Simulation summary

* Si2H6 adsorbate on a dried a-SiO2 slab with strained, exposed Si and 1.4 free OH groups/nm², molecular adsorbate, areal density 0.69 nm⁻²: r²SCAN+rVV10 (remark: one small patch, and a learned potential made the glass; the surface is metastable, as it has a lower form; at best metastable, as a reacted form is lower in r2SCAN+rVV10) shortest nonbonded distance from adsorbate Si to surface O 3.24 Å, largest change in Si-H bond length on adsorption 0.007 Å, largest change in Si-Si bond length on adsorption 0.003 Å